Calculations on the reaction N-Ti(NH2)(NMe2)2* + NH3 → N-Ti(NH2)2(NMe2)* + HNMe2 (co-reactant's ligand exchange; following N-H* + Ti(NMe2)4 → N-Ti(NMe2)3* + HNMe2 and then N-Ti(NMe2)3* + NH3 → N-Ti(NH2)(NMe2)2* + HNMe2; the grafted Ti is bonded to one NH of the surface) on β-Si₃N₄(0001) surface with 6.0 NH₂/nm² and 6.0 NH/nm² (slab area 1.50 nm² per cell) with r²SCAN+rVV10 yield a length of the new Ti-N bond in the product of 1.92 Å.